- 4H-silicon carbide, carbon-site silver, 4H polytype, +3 charge state at the carbon h site: HSE06 (remark: from a small supercell, whose images affect the defect strongly) interatomic separation r(Ag-Si) for the 3 Si atoms closest to Ag 2.31 Å, Ag–Si bond-stretching force constant (3 nearest Si neighbours) 10.2 eV/Å², distance between Ag and its 4th closest Si neighbour 2.31 Å, spring constant along the line from silver to the 4th closest silicon atom 10.2 eV/Å²